Simulation summary

Formula & Space group & Method & Electrons per atom (filled shells, Cs 5p) & Band centre from the valence band top (filled shells, Cs 5p) [eV] & Electrons per atom (filled shells, Ge 4s) & Band centre from the valence band top (filled shells, Ge 4s) [eV] & Electrons per atom (filled shells, Ge 4p) & Electrons per atom (filled shells, S 3p) \\
\hline
Cs$_{4}$GeS$_{4}$ & P4$_{2}$/nmc & r²SCAN+rVV10 & 6.0 & -7.93 & 1.2 & -9.38 & 2.3 & 5.0 \\